DFT results

Within r2SCAN meta-GGA, TiIrPdGa (I-4m2) is found to have a modulus of rigidity of 82.8 GPa, a modulus of elasticity of 220 GPa, a Poisson ratio (ν) of 0.33, a calculated density of 11.9 g/cm^3, a bulk modulus under hydrostatic loading of 214 GPa and an A^U of 0.99.

V<sub>5</sub>Se<sub>2</sub>S<sub>6</sub> (C2/m) was studied in r2SCAN meta-GGA, where its C44 equals 58.5 GPa, its C55 equals 48.5 GPa, its C66 equals 38.2 GPa, its C15 equals -6.6 GPa, its C25 equals 5.9 GPa and its C35 equals -5.9 GPa.